DFT results

Task: estimate the Boltzmann equation in r²SCAN+U result for Mg11NiO12 [P4/mmm] (temperature: 300, grain: 20).
Answer: mean width of the phonons, as a share of their frequency, at 300 K by the Boltzmann equation in r2SCAN+U 0.76 %

Q: What does Boltzmann equation in r²SCAN+U give for VBO₄ [#82] (temperature: 300)?
A: The mean width of the phonons, as a share of their frequency, at 300 K by the Boltzmann equation in r2SCAN+U is 9.33 %.

Q: What does Boltzmann equation in r²SCAN+U give for NiHgO₂ [#166] (temperature: 300)?
A: The mean width of the phonons, as a share of their frequency, at 300 K by the Boltzmann equation in r2SCAN+U is 1.44 % and the share of the lattice thermal conductivity that is tunnelling between modes at 300 K by the Boltzmann equation in r2SCAN+U is 0.60 %.

Q: What does Boltzmann equation in r²SCAN+U give for Mn₂CoO₃ [#131] (temperature: 300)?
A: The mean width of the phonons, as a share of their frequency, at 300 K by the Boltzmann equation in r2SCAN+U is 2.53 % and the share of the lattice thermal conductivity that is tunnelling between modes at 300 K by the Boltzmann equation in r2SCAN+U is 4.42 %.

Q: What does Boltzmann equation in r²SCAN+U give for NaNiCrP₂O₈ [#8] (temperature: 300)?
A: The mean width of the phonons, as a share of their frequency, at 300 K by the Boltzmann equation in r2SCAN+U is 2.38 % and the share of the lattice thermal conductivity that is tunnelling between modes at 300 K by the Boltzmann equation in r2SCAN+U is 8.91 %.

Task: estimate the Boltzmann equation in r²SCAN+U result for VMgO₂ [#166] (temperature: 300).
Answer: mean width of the phonons, as a share of their frequency, at 300 K by the Boltzmann equation in r2SCAN+U 0.62 % and share of the lattice thermal conductivity that is tunnelling between modes at 300 K by the Boltzmann equation in r2SCAN+U 0.53 %

Q: What does Boltzmann equation in r²SCAN+U give for MoCuO₂ [#166] (temperature: 300)?
A: The mean width of the phonons, as a share of their frequency, at 300 K by the Boltzmann equation in r2SCAN+U is 0.73 % and the share of the lattice thermal conductivity that is tunnelling between modes at 300 K by the Boltzmann equation in r2SCAN+U is 0.36 %.

Task: estimate the Boltzmann equation in r²SCAN+U result for iron(III) oxyfluoride [#187] (temperature: 300, grain: 50).
Answer: mean width of the phonons, as a share of their frequency, at 300 K by the Boltzmann equation in r2SCAN+U 2.38 % and share of the lattice thermal conductivity that is tunnelling between modes at 300 K by the Boltzmann equation in r2SCAN+U 0.88 %

Q: What does Boltzmann equation in r²SCAN+U give for ferric antimonate [#109] (temperature: 300)?
A: The mean width of the phonons, as a share of their frequency, at 300 K by the Boltzmann equation in r2SCAN+U is 1.11 % and the share of the lattice thermal conductivity that is tunnelling between modes at 300 K by the Boltzmann equation in r2SCAN+U is 2.30 %.

Task: estimate the Boltzmann equation in r²SCAN+U result for delafossite CuAlO2 [R-3m] (temperature: 300).
Answer: mean width of the phonons, as a share of their frequency, at 300 K by the Boltzmann equation in r2SCAN+U 1.90 % and share of the lattice thermal conductivity that is tunnelling between modes at 300 K by the Boltzmann equation in r2SCAN+U 0.00 %

Q: What does Boltzmann equation in r²SCAN+U give for Pd₃NiO₄ [#53] (temperature: 300)?
A: The mean width of the phonons, as a share of their frequency, at 300 K by the Boltzmann equation in r2SCAN+U is 0.52 % and the share of the lattice thermal conductivity that is tunnelling between modes at 300 K by the Boltzmann equation in r2SCAN+U is 0.95 %.

Q: What does Boltzmann equation in r²SCAN+U give for V₃Tl₅O₁₂ [#15]?
A: The mean width of the phonons, as a share of their frequency, at 300 K by the Boltzmann equation in r2SCAN+U is 16.4 %.

Q: What does Boltzmann equation in r²SCAN+U give for VNi₄O₅ [#87] (temperature: 300)?
A: The mean width of the phonons, as a share of their frequency, at 300 K by the Boltzmann equation in r2SCAN+U is 1.54 % and the share of the lattice thermal conductivity that is tunnelling between modes at 300 K by the Boltzmann equation in r2SCAN+U is 2.15 %.

Q: What does Boltzmann equation in r²SCAN+U give for PtNi₆O₈ [#225] (temperature: 300)?
A: The mean width of the phonons, as a share of their frequency, at 300 K by the Boltzmann equation in r2SCAN+U is 1.89 % and the share of the lattice thermal conductivity that is tunnelling between modes at 300 K by the Boltzmann equation in r2SCAN+U is 2.40 %.

Q: What does Boltzmann equation in r²SCAN+U+rVV10 give for TiMg₂Cl₆ [#58] (temperature: 300, grain: 20)?
A: The mean width of the phonons, as a share of their frequency, at 300 K by the Boltzmann equation in r2SCAN+U is 2.29 % and the share of the lattice thermal conductivity that is tunnelling between modes at 300 K by the Boltzmann equation in r2SCAN+U is 13.12 %.

Q: What does Boltzmann equation in r²SCAN+U give for MoPO₄ [#63] (temperature: 300)?
A: The mean width of the phonons, as a share of their frequency, at 300 K by the Boltzmann equation in r2SCAN+U is 0.93 % and the share of the lattice thermal conductivity that is tunnelling between modes at 300 K by the Boltzmann equation in r2SCAN+U is 0.72 %.

Q: What does Boltzmann equation in r²SCAN+U give for FeGeO3F [Amm2] (temperature: 300, grain: 20)?
A: The mean width of the phonons, as a share of their frequency, at 300 K by the Boltzmann equation in r2SCAN+U is 1.96 % and the share of the lattice thermal conductivity that is tunnelling between modes at 300 K by the Boltzmann equation in r2SCAN+U is 2.78 %.

Q: What does Boltzmann equation in r²SCAN+U give for BiMnTiO5 [Pbam] (temperature: 300)?
A: The mean width of the phonons, as a share of their frequency, at 300 K by the Boltzmann equation in r2SCAN+U is 3.63 % and the share of the lattice thermal conductivity that is tunnelling between modes at 300 K by the Boltzmann equation in r2SCAN+U is 25.85 %.

Task: estimate the Boltzmann equation in r²SCAN+U result for manganese(II) aluminate spinel [#227] (temperature: 300, grain: 20).
Answer: mean width of the phonons, as a share of their frequency, at 300 K by the Boltzmann equation in r2SCAN+U 1.09 % and share of the lattice thermal conductivity that is tunnelling between modes at 300 K by the Boltzmann equation in r2SCAN+U 3.64 %

Task: estimate the Boltzmann equation in r²SCAN+U result for WAg₄O₅ [#82] (temperature: 300).
Answer: mean width of the phonons, as a share of their frequency, at 300 K by the Boltzmann equation in r2SCAN+U 12.91 %

Task: estimate the Boltzmann equation in r²SCAN+U result for Al₂GaFeMg₂O₈ [#44] (temperature: 300).
Answer: mean width of the phonons, as a share of their frequency, at 300 K by the Boltzmann equation in r2SCAN+U 0.74 % and share of the lattice thermal conductivity that is tunnelling between modes at 300 K by the Boltzmann equation in r2SCAN+U 1.63 %

Task: estimate the Boltzmann equation in r²SCAN+U result for ordered Cd₀.₅Zn₀.₅NiPtO₄ [#20] (temperature: 300, grain: 50).
Answer: mean width of the phonons, as a share of their frequency, at 300 K by the Boltzmann equation in r2SCAN+U 0.96 % and share of the lattice thermal conductivity that is tunnelling between modes at 300 K by the Boltzmann equation in r2SCAN+U 2.12 %

Q: What does Boltzmann equation in r²SCAN+U give for MgCoC₂O₆ [#148] (temperature: 300)?
A: The mean width of the phonons, as a share of their frequency, at 300 K by the Boltzmann equation in r2SCAN+U is 1.13 % and the share of the lattice thermal conductivity that is tunnelling between modes at 300 K by the Boltzmann equation in r2SCAN+U is 2.77 %.

Task: estimate the Boltzmann equation in r²SCAN+U+rVV10 result for inverse spinel nickel gallium oxide [#74] (temperature: 300).
Answer: mean width of the phonons, as a share of their frequency, at 300 K by the Boltzmann equation in r2SCAN+U 0.97 % and share of the lattice thermal conductivity that is tunnelling between modes at 300 K by the Boltzmann equation in r2SCAN+U 1.11 %